Calculated properties

B-doped Σ3 (111)[1-10] symmetric tilt grain boundary in bcc W, 0.70 nm² per solute atom by r2SCAN (remark: this method missed its lab check) → segregation energy from an interstitial site in bulk W (negative if bound) (most stable site) -3.57 eV